DFT results

1. La5InSc2O12 (space group P1): SevenNet-l3i5 (machine-learned potential) energy of mixing from In3ScO6 and La3ScO6 in the R-3 structure 20.70 meV/atom